DFT results

rev-vdW-DF2//r2SCAN+rVV10 predicts that the reaction O-H* + acetone → O-(acetone·H)* on a-SiO₂ (4.1 OH/nm²) (1.45 nm² surface unit cell) (remark: not checked against measurements; one patch of a glass that a learned potential made; the slab has a lower form) has a ΔE_rxn (separated reactants → adsorbed products, surface annealed) of -0.50 eV.
DFT (LDA) predicts that Gd,Ta-codoped polar orthorhombic ZrO₂ (Pca2₁) with 3.12% Gd and 3.12% Ta on the cation sites (fully relaxed, one Zr₃₀GdTaO₆₄ SQS, uniform switching through the tetragonal P4_2/nmc structure) (remark: not checked against measurements) has a polarisation switching barrier of 35.8 meV per formula unit, an energy offset of the reversed-polarization state from the starting state, without dopant migration of -2.2 meV per formula unit and a ½ΔP on switching, c-axis component of 56.1 μC cm⁻².
rev-vdW-DF2 gives HCOOH* → HCOO* + H* on Cu(111) (remark: this method missed its lab check) a reaction barrier measured from the adsorbed reactant of 0.62 eV and a saddle-point energy with respect to the gaseous reactant of 0.19 eV.
DFT-HSE06 gives carbon incorporated on the oxygen sublattice (C_O) in monoclinic hafnium(IV) oxide (P2₁/c) (O site, CN = 3 (Hf), d_avg = 2.08 Å, M = 1 μB (q = +3), 0 μB (q = +2)) (remark: it has rearranged away from the named sites; one charge is never the lowest (negative U); the spin is unsure) a trap level Et − Ev (+3/+2) of 3.00 eV and a trap depth Ec − Et (+3/+2) of 2.72 eV.
r2SCAN-D4//PBE0-D3(BJ) predicts that the gas-phase reaction Zr(NHEt)(NMe2)3 → Zr(NMe2)3 + NHEt (remark: not checked against measurements) has a bond-breaking enthalpy at 298 K of 363.2 kJ mol⁻¹.
ωB97M-V//ωB97X-D3(BJ) gives e + TiCl₃(OH) → Cl + TiCl₂(OH)+ + 2e (dissociative ionization, gas phase) (remark: not checked against measurements) a thermochemical threshold Eth(0 K) of 12.39 eV.
DFT-PBEsol predicts that Dy-doped polar orthorhombic HfO₂ (Pca2₁) with Dy on 6.25% of cation sites and charge-compensating vacancies on 1.56% of O sites (cell and ions relaxed to zero stress, single Hf₃₀Dy₂O₆₃ SQS cell) (remark: not checked against measurements) has an a lattice parameter of 5.243 Å, a b of 5.034 Å and a unit-cell dimension along the c axis of 5.071 Å.
ωB97M-V//ωB97X-D3(BJ) gives the gas-phase dissociative electron attachment e⁻ + GaMeF → GaF + CH3⁻ (remark: not checked against measurements) a thermochemical threshold Eth(0 K) of 0.62 eV.
r2SCAN + Kubo-Greenwood on PBEsol geometries gives randomly distributed N interstitials in elemental tantalum (Ta) (Im3̄m) (concentration of 6.0 per 100 host sites, no thermal vibrations, isotropic average) (remark: not checked against measurements) a residual (zero-temperature) resistivity of 29.1 micro-ohm cm and a ρ_res/c (c = defect concentration) of 4.9 μΩ cm per % of sites.
ωB97M-V//r2SCAN+rVV10 gives H2S adsorbed on fluorinated α-Al2O3(0001), with 15.3 bridging F per nm² (coverage 0.73 per nm², intact) (remark: not checked against measurements) an E_ads (negative for stable adsorption) of -0.16 eV.
DFT-r2SCAN gives an O atom (of a hydroxyl; neighbours In at 2.16 Å (which has 5 O), In at 2.43 Å (6 O), In at 2.44 Å (6 O); H at 0.978 Å; 0.98 Å from the defect) at interstitial H (charge -1; as a hydroxyl; nearest metals In at 2.7 Å, In at 2.7 Å, In at 2.8 Å, In at 3.0 Å and In at 3.1 Å) in amorphous In2O3 (remark: such values missed their lab check; a learned potential made the glass; it may ionize in a larger cell; metals trap two of the electrons, and in HSE06 such forms are almost never as stable as charge +1) a ¹⁷O quadrupole coupling constant (C_Q) of -6.04 MHz and an asymmetry ηQ of the quadrupole coupling tensor of 0.56.
LAK on r2SCAN geometries gives an O atom (bonded to 2 In, 1 Ga and 1 Zn; 2.68 Å from the defect) at interstitial H (charge -1; as H on metal; nearest metals In at 1.8 Å, Zn at 2.1 Å, In at 2.6 Å, Zn at 2.8 Å and In at 3.0 Å) in non-crystalline In–Ga–Zn oxide with [In]:[Ga]:[Zn] = 4:1:1 (remark: such values missed their lab check; a learned potential made the glass; usually not the lowest form at this charge) a ¹⁷O quadrupole coupling constant (C_Q) of 2.66 MHz.